An In atom occupying a W lattice site in 2H-WS2 in P6_3/mmc, no. 194 was studied in HSE06 (remark: further charges may be stable), where its zero-phonon transition energy for electron capture by the q = 0 defect equals 1.14 eV, its relaxation energy for electron capture in charge state 0 equals 0.07 eV, its vertical emission energy for radiative electron capture by the 0 state equals 1.07 eV and its spectral width of the emission at room temperature (e⁻ capture, initial q = 0) equals 0.14 eV. Within r²SCAN with HSE06 band edges, a Sb interstitial in monoclinic SbO2F in Cc, no. 9 (remark: further charges may be stable) is found to have a zero-phonon transition energy for electron capture by the q = +4 defect of 2.15 eV, a relaxation energy for electron capture in charge state +4 of 0.80 eV, a mean phonon energy of the q → q − 1 electron-capture transition with q = +4 of 46 meV, a lower bound on the Huang–Rhys factor S for electron capture in charge state +4 of 17.4, a classical activation energy for non-radiative electron capture by a centre of charge +4 of 0.56 eV and a vertical emission energy for radiative electron capture by the +4 state of 1.34 eV. Within r²SCAN with HSE06 band edges, a Ca-on-Mo antisite defect in powellite (CaMoO4) is found to have a ZPL for capture of a valence-band hole (initial charge state -2) of 2.57 eV, a relaxation energy for hole capture in charge state -2 of 1.08 eV, an avg. phonon energy (h⁺ capture at q = -2) of 33 meV, a S (Huang–Rhys, lower bound) for h⁺ capture at q = -2 of 33.0, a ΔEb (classical, nonradiative hole capture, q = -2) of 0.52 eV and a free-to-bound emission peak (radiative hole capture, initial q = -2) of 1.49 eV. Sn on In's site in SrIn2S4 in Fddd (site 32h at 0.12 0.25 0.49) was studied in r²SCAN+rVV10 with HSE06 band edges, where its ZPL for capture of a valence-band hole (initial charge state 0) equals 2.42 eV, its relaxation energy for hole capture in charge state 0 equals 0.81 eV, its avg. phonon energy (h⁺ capture at q = 0) equals 29 meV, its S (Huang–Rhys, lower bound) for h⁺ capture at q = 0 equals 28.2, its ΔEb (classical, nonradiative hole capture, q = 0) equals 0.80 eV and its free-to-bound emission peak (radiative hole capture, initial q = 0) equals 1.61 eV. Within r²SCAN with HSE06 band edges, Se vacancy in Zn3SeS2 in Cc (remark: further charges may be stable) is found to have a zero-phonon transition energy for electron capture by the q = +1 defect of 1.83 eV, a relaxation energy for electron capture in charge state +1 of 1.17 eV, a mean phonon energy of the q → q − 1 electron-capture transition with q = +1 of 14 meV, a lower bound on the Huang–Rhys factor S for electron capture in charge state +1 of 85.6, a classical activation energy for non-radiative electron capture by a centre of charge +1 of 0.09 eV and a vertical emission energy for radiative electron capture by the +1 state of 0.66 eV. Within r²SCAN+rVV10 with HSE06 band edges, a S interstitial in rhombohedral MgCd4S5 (magnesium cadmium sulfide) in R3m, no. 160 is found to have a zero-phonon transition energy for electron capture by the q = +1 defect of 2.15 eV, a relaxation energy for electron capture in charge state +1 of 0.96 eV, a vertical emission energy for radiative electron capture by the +1 state of 1.19 eV and a spectral width of the emission at room temperature (e⁻ capture, initial q = +1) of 0.54 eV. A P atom occupying a N lattice site in sinoite (Si2ON2) was studied in DD-RSH-CAM (remark: further charges may be stable), where its zero-phonon transition energy for electron capture by the q = +1 defect equals 6.27 eV, its relaxation energy for electron capture in charge state +1 equals 1.12 eV, its mean phonon energy of the q → q − 1 electron-capture transition with q = +1 equals 79 meV, its lower bound on the Huang–Rhys factor S for electron capture in charge state +1 equals 14.2, its classical activation energy for non-radiative electron capture by a centre of charge +1 equals 5.95 eV and its vertical emission energy for radiative electron capture by the +1 state equals 5.16 eV. Mg on Al's site in Ca3Al2N4 in C2/c was studied in r²SCAN with HSE06 band edges (remark: further charges may be stable), where its zero-phonon transition energy for electron capture by the q = 0 defect equals 3.00 eV, its relaxation energy for electron capture in charge state 0 equals 0.60 eV, its mean phonon energy of the q → q − 1 electron-capture transition with q = 0 equals 62 meV, its lower bound on the Huang–Rhys factor S for electron capture in charge state 0 equals 9.6, its classical activation energy for non-radiative electron capture by a centre of charge 0 equals 2.42 eV and its vertical emission energy for radiative electron capture by the 0 state equals 2.40 eV.